Simulation summary

compound & space group & system & method & remark & result \\
\hline
a free-standing (111) film of 6 cation layers cut from polar orthorhombic (Pca21) Hf0.5Zr0.5O2 & - & polar axis c, Hf and Zr in alternate planes, with 1 × (OH⁻ added on the positive face and H⁺ added on the negative face), doped with 2 La for Hf and 1 O vacancy per 45 Å² cell, dopants in the outermost cation layer at the polarization's negative face & one-shot HSE06 on r²SCAN+rVV10 orbitals and geometries & the same calculation in r2SCAN+rVV10 missed its lab check; the doped film is only metastable with the dopants in the middle & La segregation energy with respect to the middle of the slab (negative values favour segregation) -0.989 eV per La \\
wurtzite zinc oxide & - & N(O)-Na(Zn) pair, charge -1, spin 1/2, about C3v symmetry, nucleus: O with 3 Zn at 1.91 to 1.92 Å and 1 Na at 2.17 Å, 3.6 Å from the atom with the most spin, mean of 3 alike & HSE06 & - & isotropic ¹⁷O hyperfine constant A_iso -0.70 MHz; anisotropic ¹⁷O hyperfine coupling constant b (A∥ = a + 2b) -0.82 MHz; ¹⁷O quadrupole coupling constant 3.91 MHz; η_EFG 0.01; net spin within the atom's Voronoi cell 0.003 electrons; PAW-sphere p spin population of the atom 0.003 electrons \\
amorphous indium-zinc oxide (1:2 In:Zn) & - & O atom (bonded to 4 Zn; 3.94 Å from the defect) at interstitial H (charge +1; as a hydroxyl; nearest metals Zn at 2.4 Å, Zn at 2.4 Å, Zn at 2.5 Å, Zn at 2.6 Å and In at 2.8 Å) & LAK on r²SCAN geometries & such values missed their lab check; a learned potential made the glass & C_Q(¹⁷O) -1.78 MHz \\
elementary step Ru(OH)* → RuO* + H* at the Al/Ru-terminated (110) surface of RuAl & - & - & harmonic transition-state theory on optB88-vdW//rev-vdW-DF2 & the same calculation in rev-vdW-DF2 missed its lab check on barriers & 200 °C forward rate constant, log10(k/s⁻¹) 1.8; 300 °C forward rate constant, log10(k/s⁻¹) 3.6; 400 °C forward rate constant, log10(k/s⁻¹) 4.8; log10 kb (s⁻¹ per site, unit coverages) at 300 °C 3.5 \\
amorphous indium-zinc oxide (2:1 In:Zn) & - & Zn atom (bonded to 5 O; 2.53 Å from the defect) at interstitial H (charge -1; as a hydroxyl; nearest metals Zn at 2.4 Å, Zn at 2.5 Å, In at 2.7 Å, In at 2.8 Å and In at 3.0 Å) & r2SCAN & such values missed their lab check; a learned potential made the glass; metals trap two of the electrons, and in HSE06 such forms are almost never as stable as charge +1; includes a lasting rearrangement of the glass & ⁶⁷Zn C_Q 22.6 MHz; quadrupolar asymmetry 0.40 \\
rutile titanium dioxide & P42/mnm & Rh(Ti) defect, charge 0, spin 1/2, about C2h symmetry, nucleus: O with 1 Rh at 1.95 Å and 2 Ti at 1.98 to 1.99 Å, 1.95 Å from the atom with the most spin, mean of 2 alike & HSE06 & - & isotropic ¹⁷O hyperfine constant A_iso -6.61 MHz; anisotropic ¹⁷O hyperfine coupling constant b (A∥ = a + 2b) -16.5 MHz; ¹⁷O quadrupole coupling constant -4.49 MHz; η_EFG 0.14; net spin within the atom's Voronoi cell 0.096 electrons; s-projected spin magnetization within the atom's PAW sphere 0.001 electrons \\
HfC & Fm-3m & Zr on Hf's site, rich limits set by the pure elements or spontaneous vacancies, ignoring other compounds & RPBE on r²SCAN geometries & not checked against measurements & dissolution energy of Zr from bulk Zr (Hf-rich) -0.71 eV; dissolution energy of Zr from bulk Zr (C-rich) -1.83 eV \\
gas-phase transition state leading from RhCl(CO)2 and H2S to the oxidative-addition product RhH(SH)Cl(CO)2 & - & singlet path & ωB97X-D3(BJ) & - & S-H distance (breaking bond) 1.99 Å; Mayer bond order (MBO) of the S–H bond being broken 0.25; length of the forming Rh–S bond 2.29 Å; Mayer's bond order for the nascent rhodium-sulfur bond 0.93; length of the forming Rh–H bond 1.55 Å; Mayer's bond order for the nascent rhodium-hydrogen bond 0.74 \\
CH3CH2CH2CH2 adsorbed on the Al/Cu-terminated (101) surface of θ-CuAl2 & - & - & rev-vdW-DF2 & this method missed its lab check & formation energy relative to CH4(g) and H2(g) 2.05 eV \\
clean α-Al2O3(0001) surface & - & surface Al atom (bonded to 3 O, and to Si of the adsorbate; 0.5 Å above the adsorbate-free surface's top heavy atom) beside intact adsorbed SiH2, coverage 0.73 per nm² & PBEsol ΔSCF on r²SCAN+rVV10 geometries & its lab check passed, but had no case like this; at best metastable, as a reacted form is lower & XPS chemical shift of Al 2p3/2 from the substrate component -0.27 eV \\
Zr in place of one W atom in the top plane of the W(110) surface & - & - & BEEF-vdW on rescaled rev-vdW-DF2 geometries & the same calculation in rev-vdW-DF2 missed its lab check on pure metals & E_sub (Zr replacing W, solid Zr and W as references) -1.16 eV; energy of the impurity at this site relative to the same kind of site 4.4 Å deep (negative means more stable here) -1.15 eV \\
thermal ALD of ZrSi2 on Si-terminated ZrSi2(021) (axes c < a < b) from Zr(CH3O)(MeCp)2(CH3), then SiH4 & - & doses: 10 Pa for 2 s then 100 Pa for 10 s, with 5 s purges & a mean-field microkinetic model on optB88-vdW//rev-vdW-DF2 (worse than guessing on published processes) & this model missed its lab check; the model has no sink for the precursor's carbon, so any that stays limits growth; no growth of ZrSi2, with solid SiC favoured; that may be false, as this functional puts deposition too far uphill & net GPC (Si, 400 °C) 0.00 atoms/nm²; net GPC (Zr, 400 °C) 0.00 atoms/nm² \\